DFT results

When a Ga atom (with a share of the trapped electrons; neighbours O at 1.98, 2.04, 2.06 and 2.09 Å; nearest metal Zn at 2.57 Å; 1.59 Å from the defect) at an O vacancy (charge 0; the missing O was bonded to 1 In, 1 Ga and 2 Zn; nearest metals Ga at 1.6 Å, Zn at 1.7 Å, In at 2.4 Å, Zn at 2.6 Å and Zn at 3.3 Å) in amorphous multicomponent oxide with In, Ga and Zn cations in a mole ratio of 1:1:4 is calculated with HSE06 ΔSCF on r2SCAN geometries (remark: not checked against measurements; a learned potential made the glass), the Ga 2p XPS binding energy shift vs. the mean over Ga atoms in the defect-free film is -0.29 eV.
When an O atom (bonded to 1 In and 2 Ga; 3.03 Å from the defect) at an O vacancy holding two H (charge +2; as one H on metal and a hydroxyl; the missing O was bonded to 2 In and 1 Zn; nearest metals In at 2.0 Å, Zn at 2.5 Å, Zn at 2.8 Å, Zn at 3.7 Å and Ga at 4.0 Å) in amorphous InGaZnO4 of low density (4.75 g/cm³) is calculated with HSE06 on r2SCAN geometries (remark: such values missed their lab check; a learned potential made the glass; includes a lasting rearrangement of the glass), the nuclear quadrupole coupling constant C_Q of ¹⁷O is 4.73 MHz.
When an O atom (neighbours Ga at 1.90 Å (which has 4 O), Ga at 1.93 Å (4 O), Ga at 1.99 Å (4 O); 2.31 Å from the defect) at an O vacancy holding one H (charge +1; as H on metal; the missing O was bonded to 3 Ga; nearest metals Ga at 1.7 Å, Ga at 2.0 Å, Ga at 2.0 Å, Ga at 2.9 Å and Ga at 3.1 Å) in amorphous Ga2O3 is calculated with r²SCAN (remark: not checked against measurements; a learned potential made the glass; without the cell's charged background, about 0.2 eV higher per unit of positive charge; with the core hole its sign may differ), the O 1s binding energy shift without final-state effects, relative to the O average in the defect-free film is 1.48 eV and the defect-induced initial-state shift in the O 1s binding energy of the same atom is 0.91 eV.
We ran r2SCAN+rVV10 on the etch step *TiCl2 + *O + HF(g) + HF(g) → *TiCl2-F + *O-H + HF(g) (HF splitting its H-F bond over TiCl2 and O, with a second HF as the proton's relay) on chlorinated rutile TiO2(110), with 2.6 terminal Cl and 2.6 bridging Cl per nm² (at a site where one Ti atom starts bonded to O at 1.83, O at 1.84, O at 1.96, O at 2.01, Cl at 2.47, Cl at 2.50 Å, 1.15 nm² cell) (remark: includes the strain of a crowded layer; sensitive to the slab's thickness; the saddle covers only a later part of the step) and found that its atomic charge of the reacting Ti atom at the transition state from Bader analysis is 2.28 e and its atomic charge of the reacting O atom at the transition state from Bader analysis is -1.27 e.